First-principles data

With r²SCAN on HSE06 geometries, we obtain for the Be$_{Ga}$-O$_{As}$ complex in GaAs (charge -1, spin 1/2, about Cs symmetry, nucleus: As with 4 Ga at 2.44 to 2.46 Å, 2.46 Å from the atom with the most spin, mean of 2 alike) (remark: this charge is never the stable one) a C$_Q$(⁷⁵As) of 21.4 MHz and a ∫(ρ↑ − ρ↓) dV over the atom's Voronoi cell of 0.050 electrons.